First-principles data

- nickel gallium antimonide Ni5Ga2Sb (space group I4/mmm), neutral V_{Sb}, 32-atom host supercell: DFT-PBEsol near-Fermi-level density of states (DOS, window half-width ≈ 0.4 eV) 0.690 states/eV per atom